Calculated properties

Sn₂Si₃ in Cm, no. 8; r2SCAN (remark: doubtful: the average over energy may be far from the value at the Fermi level itself, and can even change the other way); average DOS within approximately ±0.4 eV of the Fermi level 0.060 states/eV per atom
CsCl-type RhIn, Rh-site Ni, dopant: Ni, 12.5%; PBEsol; average DOS within approximately ±0.4 eV of the Fermi level 0.530 states/eV per atom
TiV₂₇Co₄ in I4/mmm, no. 139; LDA; average DOS within approximately ±0.4 eV of the Fermi level 1.387 states/eV per atom
thallous chloride (TlCl) in Fm3̄m, no. 225; r2SCAN; formation energy per atom -1.16 eV atom⁻¹ [measured: TlCl (CsCl type, Pm-3m): formation enthalpy = -204 kJ/mol, or -1.06 eV/atom]